First-principles data

| Compound | Space group | Case | Theory | Remark | Result |
|---|---|---|---|---|---|
| Sr₂CuP₂O₈ | C2/m, no. 12 | - | HSE06 | not the ground state | calculated energy of the lowest unoccupied state relative to the highest occupied state 3.672 eV; largest local magnetic moment (spin contribution) 0.770 μ_B |
| hexagonal-diamond germanium | - | substitutional Bi impurity, 1/48 substitution | MS-B86bl | - | calculated energy of the lowest unoccupied state relative to the highest occupied state 0.000 eV |
| Ga₂PbBr₆ | R3, no. 146 | neutral Pb-on-Ga antisite defect (site 1 of 2), supercell of 36 atoms | LDA | - | calculated energy of the lowest unoccupied state relative to the highest occupied state 0.387 eV |
| La₂YNi | Pnma, no. 62 | neutral interstitial La, supercell of 32 atoms | HSE06 | - | calculated energy of the lowest unoccupied state relative to the highest occupied state 0.000 eV |
| NaCuMnSe₂ | Cm, no. 8 | Zn-for-Cu substitution, 1/6 substitution | revM06 | - | calculated energy of the lowest unoccupied state relative to the highest occupied state 0.000 eV |
| MgFe₂P₂O₈ | P1, no. 1 | neutral interstitial Mg, supercell of 26 atoms | HSE06 | - | calculated energy of the lowest unoccupied state relative to the highest occupied state 1.821 eV; net spin magnetisation per cell 14 μ_B; largest local magnetic moment (spin contribution) 3.300 μ_B |
| Cs₂K₂HgAs₂ | R-3m, no. 166 | neutral Hg vacancy, supercell of 28 atoms | HLE17 | - | calculated energy of the lowest unoccupied state relative to the highest occupied state 0.687 eV |
| cubic barium disilicide | - | Zn-for-Si substitution, 1/32 substitution | SG4 | - | calculated energy of the lowest unoccupied state relative to the highest occupied state 0.106 eV |
| Mg5Zn3O8 | P2/m | Ag substituting for Mg (site 3 of 3), 1 in 10 | PBE0 | - | calculated energy of the lowest unoccupied state relative to the highest occupied state 1.861 eV; net spin magnetisation per cell 1 μ_B; largest local magnetic moment (spin contribution) 0.464 μ_B |
| kesterite-type copper zinc tin sulfide | - | Hf-for-Zn substitution, 1/5 substitution | HSE06 | - | calculated energy of the lowest unoccupied state relative to the highest occupied state 0.000 eV |
| Ba₂CuWO₆ | I4/mmm, no. 139 | - | PBE0 | - | calculated energy of the lowest unoccupied state relative to the highest occupied state 3.768 eV; largest local magnetic moment (spin contribution) 0.796 μ_B |
| Sr₄FeSbO₈ | Cmmm, no. 65 | neutral O vacancy (next to 1 Fe), supercell of 28 atoms | HSE06 | not the ground state | calculated energy of the lowest unoccupied state relative to the highest occupied state 0.886 eV; net spin magnetisation per cell 8 μ_B; largest local magnetic moment (spin contribution) 3.899 μ_B |
| Hf₃TiS₄Se₄ | - | Nb-for-Hf substitution (site 2 of 3) in a sheet, 1/9 substitution | N12 | - | calculated energy of the lowest unoccupied state relative to the highest occupied state 0.000 eV |
| HfFeIrGa | F-43m | Pd substituting for Ir, 1 in 8 | LDA | - | calculated energy of the lowest unoccupied state relative to the highest occupied state 0.000 eV |
| Ca₇CuPt₂O₁₂ | C2, no. 5 | Cl-for-O substitution (site 3 of 6), 1/24 substitution | HSE06 | - | calculated energy of the lowest unoccupied state relative to the highest occupied state 2.440 eV; net spin magnetisation per cell 1 μ_B; largest local magnetic moment (spin contribution) 0.710 μ_B |
| Ag₂CuAsO₄ | P1, no. 1 | Cd-for-Cu substitution, Cd doping level: 20% | LDA | - | calculated energy of the lowest unoccupied state relative to the highest occupied state 0.000 eV |